AlAs$_{3}$In$_{2}$ [Pmn2$_{1}$]; r²SCAN+rVV10; net moment: 0.0 μB per atom
GaNi$_{2}$Pt [P4/mmm]; r2SCAN; net moment: 0.2 μB per atom